Simulation summary

clean Ru(0001) surface, surface Ru atom (bonded to H and 9 Ru; level with the adsorbate-free surface's top heavy atom; one of 6 alike) beside the adsorbed product of the step H2 → H* + H* (H2 dissociates at a bond to H), surface concentration Γ = 0.99 nm⁻² by RPBE ΔSCF on r2SCAN+rVV10 geometries (remark: the product may have lower forms) => Ru 3d5/2 core-level binding energy relative to E_F (calibrated against one experimental peak) 279.68 eV, ΔE_B(Ru 3d5/2) relative to the substrate line -0.31 eV
clean RuAl(110), surface Ru atom (bonded to 6 Al and 4 Ru, and to Cl of the adsorbate; 0.1 Å above the adsorbate-free surface's top heavy atom) beside intact adsorbed SiMe3Cl, surface concentration Γ = 1.00 nm⁻² by PBEsol ΔSCF on r2SCAN+rVV10 geometries (remark: its lab check passed, but had no case like this; its calibration, in a metal, may not carry over; at best metastable, as a reacted form is lower) => Ru 3d5/2 core-level binding energy relative to E_F (calibrated against one experimental peak) 278.74 eV